Simulation summary

m-HfO2, Pb substitutional on Hf, M_tot = 1 μ_B at q = -1, M_tot = 0 μ_B at q = -2; DD-r2SCAN + one-dimensional multiphonon theory with HSE06 coupling (remark: one charge is never the lowest (negative U); such values missed their lab check badly, and real capture can be far faster); direct multiphonon capture cross-section at 300 K (electron capture at charge -1) 2.8e-24 cm²